Crystal; Space group; Case; Theory; Remark; Result
LiNbB₄; P6/mmm; (0001) surface plane; r2SCAN; -; work function 2.58 eV
zinc-blende BeS; F4̄3m; -; an optimally tuned hybrid (PBE-based); -; "calculated excess of the least direct gap over the band gap, by the optimally tuned hybrid 2.78 eV; tuned share of exact exchange at short range 36.2 %; spread of the Wannier function that it's tuned on 1.84 Å²"
Ag₂Hg; Immm; -; r²SCAN+rVV10; -; net moment 0.00 μB/atom
In2GaO4; Fd-3m; -; r²SCAN+rVV10; -; net moment 0.00 μB/atom
TiIr₂Zn; Fm3̄m; -; HSE06; -; "density 14.79 g/cm³; energy above competing phases -150 meV/atom"
Tl₂BaHfTe₄; I4̄2m; -; HSEsol; without LO-TO splitting; top optical phonon 189 cm-1
ordered SnSb₀.₅As₁.₅; Imm2; -; r²SCAN+rVV10; -; "shear modulus 29 GPa; Young's modulus 75 GPa"
MgAl₂SiN₄; I4̄2m; -; r2SCAN; -; "density 3.22 g/cm³; energy above competing phases 42 meV/atom; cohesive energy 5.55 eV/atom"